DFT results

We ran PBE on gallium chromium selenide (GaCr4Se8) (No. 44) and found that its total magnetic moment per atom is 0.84 μB per atom. When scandium chloride (Sc9Cl11) (No. 38) is calculated with r2SCAN, the total magnetic moment per atom is 0.02 μB per atom. We ran r2SCAN on Li2MnTeO6 (No. 148) and found that its total magnetic moment per atom is 0.00 μB per atom. When RaLu2Se2Br4 (P21/m) is calculated with r2SCAN+rVV10, the total magnetic moment per atom is 0.00 μB per atom. When strontium aluminum telluride (SrAl2Te4) (No. 97) is calculated with r2SCANh, the total magnetic moment per atom is 0.00 μB per atom. When NaU2O2Br6 (Immm) is calculated with r2SCAN+rVV10, the total magnetic moment per atom is 0.00 μB per atom. When TbLuCF2 (P3m1) is calculated with r2SCAN (remark: 4f moments left out), the total magnetic moment per atom is 0.00 μB per atom. When IrSiTe3 (No. 148) is calculated with vdW-DF3-opt2, the total magnetic moment per atom is 0.00 μB per atom. When lutetium mercury fluoride (LuHgF3) (No. 221) is calculated with r2SCAN, the total magnetic moment per atom is 0.00 μB per atom. We ran PBE+U on vanadium monoxide (No. 225) and found that its total magnetic moment per atom is 0.00 μB per atom. When thallium cadmium bromide (Tl2CdBr4) (No. 4) is calculated with r2SCAN+rVV10, the total magnetic moment per atom is 0.00 μB per atom. When nickel tantalum telluride (Ni2TaTe2) (No. 62) is calculated with PBE, the total magnetic moment per atom is 0.00 μB per atom.